Simulation summary

hexagonal S2 Sn1 Zn1 (space group P6̄m2), at 1.5 gigapascals by optB88-vdW → volume 26.0 Å³/atom
La2O3 (space group P6/mmm), +2% biaxial strain in the (0001) plane by HSE06@PBE → calculated band gap 3.02 eV [measured: unstrained La2O3 (P-3m1): band gap = 5.4 eV]